First-principles data

formula	system	method	remark	result
Si$_2$H$_6$* → 2 SiH$_3$* on Cl-precovered Mo(110) (5.3 Cl/nm²)	cell cross-section 1.12 nm^2	harmonic transition-state theory on optB88-vdW//rev-vdW-DF2	the same calculation in rev-vdW-DF2 missed its lab check on clean surfaces' barriers; an adsorbate has partly split; it may split as it lands; the layer rearranges into a higher form than its reference, and a lower one may exist	log10 of the forward rate constant in s⁻¹ (200 °C) 8.6; log10 of the forward rate constant in s⁻¹ (300 °C) 9.4; log10 of the forward rate constant in s⁻¹ (400 °C) 9.9
the reaction CH3CHCHC* → CH2CHCHC* + H* on Rh(111)	-	harmonic transition-state theory on RPBE//rev-vdW-DF2	-	log10 of the forward rate constant in s⁻¹ (200 °C) 7.5; log10 of the forward rate constant in s⁻¹ (300 °C) 8.4; log10 of the forward rate constant in s⁻¹ (400 °C) 9.0; log10 of the backward rate constant in s⁻¹ (300 °C, per site at unit coverages) 6.7
elementary step TiCl$_2$* + H* ⟶ TiCl* + HCl* on Al-terminated γ-phase TiAl(110)	-	harmonic transition-state theory on rev-vdW-DF2	this method missed its lab check on barriers	log10 of the forward rate constant in s⁻¹ (200 °C, per site at unit coverages) -12.1; log10 of the forward rate constant in s⁻¹ (300 °C, per site at unit coverages) -7.5; log10 of the forward rate constant in s⁻¹ (400 °C, per site at unit coverages) -4.2; log10 of the backward rate constant in s⁻¹ (300 °C, per site at unit coverages) 12.1
the reaction Al(C2H5)3I* + TaI4* → Al(C2H5)2I* + Ta(C2H5)I4* on Al-terminated Al3Ta(110)	-	harmonic transition-state theory on RPBE//rev-vdW-DF2	-	log10 of the forward rate constant in s⁻¹ (200 °C, per site at unit coverages) -9.0; log10 of the forward rate constant in s⁻¹ (300 °C, per site at unit coverages) -5.4; log10 of the forward rate constant in s⁻¹ (400 °C, per site at unit coverages) -2.9; log10 of the backward rate constant in s⁻¹ (300 °C, per site at unit coverages) 3.5
decomposition of chemisorbed or physisorbed CHOH to surface-bound COH and H on Al/Co-terminated CoAl(110)	-	harmonic transition-state theory on r2SCAN+rVV10//rev-vdW-DF2	the same calculation in rev-vdW-DF2 missed its lab check on barriers; no saddle, as the path falls straight to the products; the slab's lower magnetic state isn't used	log10 of the forward rate constant in s⁻¹ (200 °C) 13.0; log10 of the forward rate constant in s⁻¹ (300 °C) 13.1; log10 of the forward rate constant in s⁻¹ (400 °C) 13.1; log10 of the backward rate constant in s⁻¹ (300 °C, per site at unit coverages) 1.6
reaction cyclo[C(CH2CH3)(SiCl)CHCHCHCH]* → (EtCp)* + SiCl* on Ni/Si-terminated NiSi(010) (axes b < a < c)	-	harmonic transition-state theory on r2SCAN+rVV10//rev-vdW-DF2	the same calculation in rev-vdW-DF2 missed its lab check on barriers	log10 of the forward rate constant in s⁻¹ (200 °C) 4.3; log10 of the forward rate constant in s⁻¹ (300 °C) 5.8; log10 of the forward rate constant in s⁻¹ (400 °C) 6.9; log10 of the backward rate constant in s⁻¹ (300 °C, per site at unit coverages) 0.7
the reaction Nb(CH3)2* + H* → Nb(CH3)* + CH4* on Si-terminated NbSi2(10-12)	-	harmonic transition-state theory on optB88-vdW//rev-vdW-DF2	the same calculation in rev-vdW-DF2 missed its lab check on barriers; a bond is so stretched that an adsorbate may be little more than its pieces; the surface itself rearranges; the saddle is only one stage's, and another may be higher; the path may not begin at the reactant's pose; DFT didn't follow the whole path	log10 of the forward rate constant in s⁻¹ (200 °C, per site at unit coverages) 4.5; log10 of the forward rate constant in s⁻¹ (300 °C, per site at unit coverages) 6.0; log10 of the forward rate constant in s⁻¹ (400 °C, per site at unit coverages) 7.1
reaction Ru(CH2CHCH2)2(cod)* + O* → Ru(cyclo[CCH2CH2CHCHCH2CH2CH])(CH2CHCH2)2* + OH* on Ru(0001)	cod: 1,5-cyclooctadiene	harmonic transition-state theory on optB88-vdW//rev-vdW-DF2	the same calculation in rev-vdW-DF2 missed its lab check on barriers	log10 of the forward rate constant in s⁻¹ (200 °C, per site at unit coverages) -1.0; log10 of the forward rate constant in s⁻¹ (300 °C, per site at unit coverages) 1.4; log10 of the forward rate constant in s⁻¹ (400 °C, per site at unit coverages) 3.2; log10 of the backward rate constant in s⁻¹ (300 °C, per site at unit coverages) -11.4